First-principles data

non-crystalline Si<sub>75</sub>H<sub>25</sub> (at.%, mass density 1.991 g cm⁻³) by r²SCAN with HSE06's shift (remark: a learned potential made the glass; this method failed a lab check: refractive index) -> refractive index at 633 nm 3.591